Simulation summary

compound, system, functional, "Cu 2p3/2 BE (vs. EF, one-point calibration to experiment) [eV]", Cu 2p3/2 BE shift from the substrate signal [eV]
bare Cu(111) slab, "surface Cu atom (bonded to 9 Cu, and to Cl of the adsorbate; 0.1 Å above the adsorbate-free surface's top heavy atom) beside intact adsorbed CH3Cl, θ = 1.14 nm⁻²", RPBE ΔSCF on r²SCAN+rVV10 geometries, 932.57, -0.24